First-principles data

TiSiN [I-4m2] by PBEsol (remark: without LO-TO splitting) => ω<sub>max</sub>(Γ) 701 1/cm
ordered Li<sub>2</sub>Se<sub>0.25</sub>S<sub>0.75</sub> [Pm-3m] by PBEsol+D3 (remark: doubtful: it includes the strain energy of another functional's geometry) => excess enthalpy over a mechanical mixture of Fm-3m Li<sub>2</sub>S and Fm-3m Li<sub>2</sub>Se 5.248 meV atom⁻¹
ordered Ga<sub>0.5</sub>In<sub>0.5</sub>N [R-3m] by PBEsol => E<sub>f</sub> 0.03 eV/atom
KSnP [P6<sub>3</sub>mc] by LDA => B<sub>0</sub> 35 GPa
rock-salt RbBr [Fm-3m] by LDA => Voigt–Reuss–Hill shear modulus 8.43 GPa, aggregate Young's modulus Y (VRH) 21.86 GPa, elastic modulus C<sub>11</sub> 45.90 GPa, elastic modulus C<sub>12</sub> 3.83 GPa, elastic modulus C<sub>44</sub> 4.07 GPa [measured: shear modulus 6.5 GPa (298 K, Hill average of single-crystal elastic constants, ultrasonic), Young's modulus 17 GPa (polycrystal, 298 K), C11 31.6 GPa (NaCl structure, 298 K, adiabatic), C12 4.9 GPa (NaCl structure, 298 K, adiabatic), C44 3.8 GPa (cubic, single crystal, 300 K)]
Ti<sub>2</sub>AlN MAX phase, biaxial ε<sub>∥</sub> = -0.5%, (0001) plane by PBEsol => electrical resistivity at 300 K 17.7 μΩ cm [measured: unstrained Ti2AlN (P63/mmc): resistivity 25 μΩ cm (ceramic)]
O1-LiTiS<sub>2</sub> by r2SCAN => average DOS within approximately ±0.2 eV of the Fermi level 0.534 states/eV per atom, Fermi-surface average of v<sub>F</sub> 3.590 10⁵ m/s, direction-averaged Drude plasma frequency 3.728 eV, ab-plane unscreened plasma frequency 4.431 eV, c-axis Drude plasma frequency 1.563 eV, direction-averaged ρλ 14.73 10⁻¹⁶ Ω m²
HfNbN<sub>2</sub> [P-6m2] by r2SCAN (remark: without LO-TO splitting) => ω<sub>max</sub>(Γ) 641 1/cm
InAl2BN4 [P-42m], -1% uniaxial strain along [001] by GLLB-SC => calculated band-gap energy 3.36 eV
LiNiH<sub>2</sub> [P4/mmm] by PBE => longitudinal sound velocity v<sub>l</sub> (polycrystalline) 6.673 km s⁻¹, speed of sound (shear waves, polycrystal) 3.856 km s⁻¹, Debye temperature Θ<sub>D</sub> from the average sound velocity 684.7 K
InBN<sub>2</sub> [P-4m2] by LDA (remark: doubtful) => ε<sub>s</sub> 16.8
TiTaW<sub>2</sub> [P4/mmm] by PET-OMAD-S (machine-learned potential) => frequency of the lowest Γ-point optical mode (negative values denote imaginary frequencies) 102.3 1/cm
GaBNAs [P-6m2] by PBE+D3(BJ) => frequency of the lowest Γ-point optical mode (negative values denote imaginary frequencies) 34.18 1/cm
AlBN<sub>2</sub> [P3m1] by PBEsol => frequency of the lowest Γ-point optical mode (negative values denote imaginary frequencies) 301.5 1/cm, average electronic part of the relative permittivity 4.940, static refractive index n(0) averaged over directions 2.223, extraordinary minus ordinary refractive index 0.005
WTiC2 [P-6m2] by PBEsol => mean atomic volume 10.4 Å³/atom
SrCd<sub>2</sub>Ga<sub>2</sub> [I4/mmm] by r2SCAN => average DOS within approximately ±0.2 eV of the Fermi level 0.325 states/eV per atom